DFT results

Task: estimate the PBEsol+SOC result for FeAl₅ [I4/mcm, tetragonal].
Answer: D(E) averaged from about 0.4 eV below to about 0.4 eV above EF 0.606 states/eV per atom

Task: estimate the PBEsol result for La₄Pt₃Au [Pm3̄m, cubic].
Answer: D(E) averaged from about 0.4 eV below to about 0.4 eV above EF 0.487 states/eV per atom

Task: estimate the r²SCAN+D3(BJ) result for Zn substituting for Ge in Sr3Ga2GeSi [C2] (1 in 5).
Answer: D(E) averaged from about 0.4 eV below to about 0.4 eV above EF 0.316 states/eV per atom

Task: estimate the r²SCAN+rVV10 result for Ru substituting for V in VRh [P4/mmm] (1 in 16) (remark: doubtful: the cells may be in different spin or electronic states, so their differences needn't come from the stated change).
Answer: D(E) averaged from about 0.4 eV below to about 0.4 eV above EF 0.939 states/eV per atom

Task: estimate the PBEsol result for Mg₂AgPd₃Zn₂ [Fmmm, orthorhombic].
Answer: D(E) averaged from about 0.4 eV below to about 0.4 eV above EF 0.327 states/eV per atom, max. Γ phonon freq. (computed cell) 305.0 cm^-1 and E_mix (ref. MgAg₂Zn and MgPd₂Zn, both P4/mmm) 18.55 meV/atom

Task: estimate the HSE06 result for the neutral P_Al defect (site 5 of 5) in InAl₅N₅P [P3m1, trigonal] (48 atoms/cell).
Answer: D(E) averaged from about 0.4 eV below to about 0.4 eV above EF 0.036 states/eV per atom

Task: estimate the HSE06 result for the neutral Seᵢ defect in Sr₂Cu₃Se₂O₂ [I4/mmm, tetragonal] (36 atoms/cell) (remark: doubtful: a missing or small moment may come from starting with too little spin, or none).
Answer: D(E) averaged from about 0.4 eV below to about 0.4 eV above EF 0.225 states/eV per atom

Task: estimate the r²SCAN result for the neutral Pd_Al defect (11-fold site) in PdAl₆Ge₂ [P31m, trigonal] (27 atoms/cell).
Answer: D(E) averaged from about 0.4 eV below to about 0.4 eV above EF 0.249 states/eV per atom

Q: What does r²SCAN+SOC give for Y2RuIn3 [P63/mmc]?
A: The D(E) averaged from about 0.4 eV below to about 0.4 eV above EF is 0.524 states/eV per atom.

Task: estimate the PBEsol result for the C_S defect in Y₅SnS₄ [I4/m, tetragonal] (substituted fraction x = 1/12).
Answer: D(E) averaged from about 0.4 eV below to about 0.4 eV above EF 0.332 states/eV per atom

Task: estimate the PBEsol result for Mg₄Cd₂Y₃Ag₃ [Imm2, orthorhombic].
Answer: D(E) averaged from about 0.4 eV below to about 0.4 eV above EF 0.478 states/eV per atom, G_VRH 27.94 GPa, Hill Young's modulus EH 73.06 GPa, max. Γ phonon freq. (computed cell) 263.6 cm^-1, E_mix (ref. Mg₂YAg and Cd₂YAg, both F4̄3m) 8.534 meV/atom and polycrystalline Poisson's ratio ν (Hill average) 0.307

Task: estimate the HSE06 result for the Hf_La defect (8-fold site) in La₄CuO₇ [C2/m, monoclinic] (substituted fraction x = 1/12).
Answer: D(E) averaged from about 0.4 eV below to about 0.4 eV above EF 0.034 states/eV per atom

Q: What does LDA give for Hf₃Zr₃Co₄Si₆ [Amm2, orthorhombic]?
A: The D(E) averaged from about 0.4 eV below to about 0.4 eV above EF is 0.754 states/eV per atom.

Q: What does BEEF-vdW give for La2YBiTe2 [C2]?
A: The D(E) averaged from about 0.4 eV below to about 0.4 eV above EF is 0.764 states/eV per atom.

Task: estimate the PBEsol result for Ag3Cu [P4/mmm] (remark: doubtful).
Answer: D(E) averaged from about 0.4 eV below to about 0.4 eV above EF 0.296 states/eV per atom

Task: estimate the r²SCAN result for the Pt_Cu defect (next to 3 Ga and 6 La) in LaCuGa [P31m, trigonal] (substituted fraction x = 1/18).
Answer: D(E) averaged from about 0.4 eV below to about 0.4 eV above EF 0.529 states/eV per atom

Task: estimate the PBEsol result for Fe2Ni9Cu [P4/mmm].
Answer: D(E) averaged from about 0.4 eV below to about 0.4 eV above EF 0.929 states/eV per atom, spin polarization near the Fermi level -52.32 % and largest local magnetic moment (spin contribution) 2.799 Bohr magnetons

Task: estimate the PBEsol result for the Hf_Zr defect in Zr₂Fe₃Si [P6₃/mmc, hexagonal] (with 25% hafnium).
Answer: D(E) averaged from about 0.4 eV below to about 0.4 eV above EF 0.688 states/eV per atom, spin polarization near the Fermi level -13.47 %, total magnetic moment per cell 7.662 Bohr magnetons and largest local magnetic moment (spin contribution) 1.541 Bohr magnetons

Q: What does HSE06 give for In substituting for Au in Nb3Au [Pm-3n] (1 in 8)?
A: The D(E) averaged from about 0.4 eV below to about 0.4 eV above EF is 0.926 states/eV per atom.

Q: What does vdW-DF3-opt1 give for Sr₂Zn₃Al₄Si [P4̄m2, tetragonal]?
A: The D(E) averaged from about 0.4 eV below to about 0.4 eV above EF is 0.324 states/eV per atom.

Task: estimate the r²SCAN result for the In_Ge defect in HfPdGe [P6₃mc, hexagonal] (substituted fraction x = 1/12).
Answer: D(E) averaged from about 0.4 eV below to about 0.4 eV above EF 0.178 states/eV per atom

Q: What does r²SCAN+D3(BJ) give for Zn substituting for Ru in RuB [P-6m2] (25% Zn)?
A: The D(E) averaged from about 0.4 eV below to about 0.4 eV above EF is 0.243 states/eV per atom.

Q: What does HSE06 give for the neutral Bᵢ defect in Cu₆InO₈Cl [Fm3̄m, cubic] (32 atoms/cell)?
A: The D(E) averaged from about 0.4 eV below to about 0.4 eV above EF is 0.289 states/eV per atom.

Task: estimate the PBEsol result for the Fe_Ti defect in C54-TiSi₂ (substituted fraction x = 1/12).
Answer: D(E) averaged from about 0.4 eV below to about 0.4 eV above EF 0.362 states/eV per atom